Calculated properties

According to GLLB-SC, sodium hydroselenide (NaHSe) in P21/m, No. 11 (+2.25% shear strain between [001] and [010]) has a direction-averaged hole mass m_h (harmonic mean) of 0.872 mₑ.